DFT results

tetragonal AgSnBi intermetallic (No. 129)
functional: DFT (r2SCAN)
DOS within ~0.4 eV of EF: 0.495 states/eV per atom

CdHg2ZnS4 (P1)
functional: Stillinger-Weber (force field)
arithmetic mean of the Voigt and Reuss shear moduli: 27.22 GPa
Hill-averaged Young's modulus: 71.99 GPa
highest Γ-point phonon frequency of the simulation cell: 427.8 cm^-1
configurational energy (I-42m ordering taken as zero): 2.716 meV per atom
Hill-averaged Poisson ratio: 0.322
vL (polycrystal): 4.090 km/s

BeHgCdS3 (Imm2)
functional: DFT (r2SCAN)
E_form: -0.65 eV/atom

cubic rhenium silicide Re3Si (No. 225)
functional: MACE-MPA-0 (machine-learned potential)
E_form: 0.10 eV/atom
measured: Re3Si (phase not stated): formation enthalpy = -51.7 kJ/mol (298 K)

tetragonal Re2Ir3Zn intermetallic (No. 123)
functional: DFT (LDA)
atomic volume: 13.8 Å^3/atom

monoclinic calcium potassium iodide CaK2I4 (No. 12)
functional: hybrid DFT (HSE06)
remark: doubtful
effective mass of electrons: 0.64 m_e

trigonal molybdenum silicide Mo2Si (No. 162), ε_biax = -1.5% in the (0001) plane
functional: DFT (r2SCAN)
out-of-plane strain ε⊥ for the (0001) orientation: 2.040 %

HfTi2Mo2N5 (R-3m)
functional: BEEF-vdW
DOS within ~0.2 eV of EF: 0.543 states/eV per atom